DFT results

When the (201) surface of melilite-type ZnSr$_2$Ge$_2$OS$_6$ (outermost layer S, subsurface S) is calculated with r2SCAN meta-GGA, the surface energy σ is 0.54 J/m2.
We ran r2SCAN+rVV10 on a neutral vacancy on the Mo sublattice in hexagonal MoTe$_2$ (molybdenum ditelluride) [No. 187] (site 1a at 0 0 0, Mo-rich) and found that its defect formation energy is 3.71 eV.
We ran r2SCAN+rVV10 on the (111) surface of BaSeF [C2/m] (ending in Se over F, from the bulk band edges) and found that its ionization energy is 4.61 eV.
We ran r2SCAN on a learned potential's paths on Ba vacancy (V$_\text{Ba}$) diffusion in orthorhombic Nb$_2$Ba$_2$TeO$_{10}$ [No. 61] (ion charge: 2, path: the easiest that leads in all three directions) and found that its E$_m$ (3D) is 2.51 eV.
When a H interstitial defect in P-copper(I) tetrathiomolybdate is calculated with HSE06 hybrid DFT, the (+1/0) donor level above the valence band is 0.83 eV and the donor ionization energy (+1/0) is 1.00 eV.
When the (10$\bar{1}$0) surface of hexagonal Eu(ClO$_4$)$_3$ (europium perchlorate) [No. 176] (outermost layer half a plane of O, subsurface half a plane of O and Cl) is calculated with r2SCAN meta-GGA, the O surface-atom displacement along the outward normal, referenced to the slab center is 0.06 angstrom.
We ran r2SCAN meta-GGA on a neutral vacancy on the P sublattice in monoclinic BeP$_2$ (beryllium diphosphide) [No. 15] (site 8f at 0.17 0.06 0.92, P-rich) and found that its formation energy before relaxation is 3.11 eV and its ΔM$_{net}$ is 1 Bohr magnetons.
When Ca2MnSbO6 [P21/m] is calculated with r2SCAN+U, the volume per atom is 11.8 Å^3/atom.
When a Dy substitutional on Ba in rhombohedral Zr$_7$Ba$_2$O$_{16}$ [No. 148] (in the growth that favours it most) is calculated with r2SCAN with HSE06 band edges, the formation energy at the VBM for charge state +1 is -4.54 eV.
Experiment gives Si (cubic, Fd-3m) an electron affinity of 4.05 eV. We ran HSE06 hybrid DFT on the (110) surface of c-silicon (outermost layer Si, subsurface Si, from the bulk band edges) and found that its EA is 4.34 eV.
When a Li interstitial defect in beta-cesium sulfate (in the growth that favours it most) is calculated with r2SCAN with HSE06 band edges (remark: further charges may be stable), the E$_{form}$ (E$_F$ at midgap) is 0.99 eV.
When a Co substitutional on Cu in orthorhombic InHg$_2$CuS$_4$ [No. 31] (in the growth that favours it most) is calculated with r2SCAN with HSE06 band edges (remark: further charges may be stable), the formation energy at the VBM for charge state +1 is -0.37 eV.